Computed values

At the r2SCAN+rVV10 level, RbMo3S3 in P63/m shows an E<sub>f</sub> of -0.95 eV/atom. At the r2SCAN meta-GGA level, BaMnCuAs<sub>2</sub> in P4/nmm shows an E<sub>f</sub> of -0.80 eV/atom. At the r2SCAN meta-GGA level, Ba<sub>2</sub>SrWO<sub>6</sub> in C2/m shows an E<sub>f</sub> of -3.00 eV/atom. According to rev-vdW-DF2, CsNaBaO<sub>2</sub> in P-3m1 has an E<sub>f</sub> of -1.83 eV/atom.